Computed values

compound, symmetry, case, functional, result
Cu16Zn7FeSn8Se24S8, "P1, no. 1", -, r2SCAN, bulk modulus B 67 GPa
Pb6SiO8, "P6_3mc, no. 186", -, r2SCAN, calculated energy band gap 2.83 eV
MnFe2Sn3, Cmmm, neutral Fe vacancy, r2SCAN, net moment change per monovacancy (ΔM_vac) -1.72 μ_B
BaTa6O16, "Cm, no. 8", -, r2SCAN, magnetic moment 0.00 Bohr magnetons per atom